DFT results

rubidium lithium zinc selenide RbLiZnSe2 in I-4m2, no. 119 by DFT-r2SCAN -> lattice constant a 4.148 Å, lattice constant c 14.16 Å
Cu2GeS3 in Imm2, no. 44, Te-for-S substitution (next to 2 Cu and 2 Ge), 1 out of 15 by MACE-MPA-0 (machine-learned potential) -> substitution energy 0.6 eV
(11-20) 211 MAX phase Ta2AlC surface, film 6.1 angstroms in thickness by DFT-HSE06 -> computed band gap 0.0 eV; vs measured: bulk Ta2AlC (211 MAX phase, P63/mmc): band gap = 0 eV (a metal, no gap)
tantalum tungsten molybdenum carbide TaWMo2C4 in P3m1, no. 156, (11-20) surface, film 5.8 angstroms in thickness by vdW-DF3-opt2 (remark: doubtful: it includes the strain energy of another functional's geometry) -> surface energy 3.7 J/m²
Ni2TeSe3 in C2/m, no. 12 by r2SCAN+D3(BJ) -> density of states within about 0.4 eV of the Fermi level 0.474 states/eV per atom
Ba-Ga-Al compound BaGa3Al in I4mm, no. 107 by DFT-PBEsol (remark: without LO-TO splitting) -> highest zone-center phonon 279 cm⁻¹
Au-Cu-Ga compound Au4CuGa2 in Pbam, no. 55, (010) surface, film 12.0 angstroms in thickness by HSEsol -> density of states within about 0.2 eV of the Fermi level 0.315 states/eV per atom
Cs4ZnAs2 in R-3m, (11-20) surface, 12.3 Å film by optB88-vdW -> computed band gap 0.5 eV
Al6PAs3Sb2 in P3m1, neutral As vacancy (site 1 of 3), 48-atom cell, from the pure elements by DFT-PBEsol -> formation energy 3.2 eV
Ta-Al compound Ta2Al3 in Fdd2, no. 43 by EAM (force field) -> volume 17 Å³ per atom
WMoS2Te2, sheet by MS-B86bl (remark: doubtful) -> ionization energy 4.3 eV
hafnium titanium iodide HfTiI6 in P-31m, no. 162, neutral vacancy on the I sublattice, 24-atom host supercell by PBEsol+DMFT -> largest lasting moment of a d shell in the paramagnet 1.756 μB, largest instantaneous moment of a d shell 2.016 μB
YAgW2O8 in C2/m by DFT-HSE06 -> computed widest gap near the Fermi level 4.613 eV, computed gap between filled and empty levels 4.613 eV
manganese zinc gallium carbide Mn4ZnGaC2 in P-6m2, no. 187, (11-20) surface, film 7.1 angstroms in thickness by BEEF-vdW (remark: doubtful: it includes the strain energy of another functional's geometry) -> surface energy 2.0 J/m²
alpha-Sn in Fd-3m, no. 227, substitutional Fe, 12.5% Fe-doped by SCAN -> density of states within about 0.4 eV of the Fermi level 0.424 states/eV per atom, spin polarisation near the Fermi level 5.04 %, net spin moment of the cell 3.5 μB, largest spin moment on one atom 3.198 μB
Pt-Al compound Pt3Al in Pm-3m, no. 221 by DFT-r2SCAN -> density of states within about 0.4 eV of the Fermi level 0.575 states/eV per atom
LaYAu4 in P4/mmm, (110) surface, 10.6 Å film by DFT-HSE06 -> density of states within about 0.2 eV of the Fermi level 0.397 states/eV per atom
Ir2AuZn4 in Cmmm, neutral Ir vacancy, 28-atom cell by DFT-r2SCAN -> mean outward shift of the defect site's first shell of neighbours -0.034 Å, largest shift of a host atom 0.097 Å
Pt-Ag-Au-Cu compound Pt6AgAu3Cu4 in P1, no. 1 by DFT-r2SCAN -> volume 15 Å³ per atom
ScGeTe in P4/nmm, no. 129 by DFT-r2SCAN -> formation energy -0.9 eV per atom
Ga8TeSe5S2 in P3m1, no. 156, neutral vacancy on the Se sublattice (site 1 of 5), supercell size: 48 atoms, reference: pure elements by PET-OMAD-S+D3(BJ) (machine-learned potential) -> formation energy 2.6 eV
Y-Rh-Au-In compound Y3Rh2AuIn3 in P-62m, no. 189, Cd-for-In substitution, 16.7% Cd-doped by DFT-r2SCAN (remark: doubtful: differences from other cells or methods may come from unequal k-meshes, smearings or other settings) -> mean distance from the doped site to its 4 nearest neighbours 2.851 Å
Mn-Ni-Ga compound MnNi3Ga2 in P-3m1, no. 164, (10-10) surface, film 3.5 angstroms in thickness by PBEsol+SOC -> work function 4.6 eV
Mg-Rh-Pd-In compound Mg3Rh2PdIn3 in P-62m, no. 189, neutral vacancy on the In sublattice, 27-atom host supercell by DFT (LDA) -> density of states within about 0.4 eV of the Fermi level 0.466 states/eV per atom